Simulation summary

SrBi2O6 in P-31m by HSE => calculated VBM–CBM gap 2.80 eV; vs measured: optical gap 1.93 eV (diffuse reflectance)
Mo5Cr11 in Pm by LDA => bulk modulus K 289 GPa
C15 HfFe2 in Fd-3m by r²SCAN => formation enthalpy -0.26 eV atom⁻¹
Tl5NdS4 in C2/m by HSEsol (remark: without LO-TO splitting) => highest optical phonon frequency at Γ 268 1/cm
MgVO3 in Cmcm by r2SCAN+U (remark: the magnetic order is undecided) => magnetic moment per atom 0.00 Bohr magnetons per atom
Ca3Al2N4 in C2/c by HSE => formation enthalpy -1.16 eV atom⁻¹
Li2MgGeTe4 in I-4 by r2SCAN+rVV10 => average volume per atom 30.9 Å^3/atom
D019 Fe3Ge(0001) by r²SCAN => surface energy per unit area 1.64 J/m^2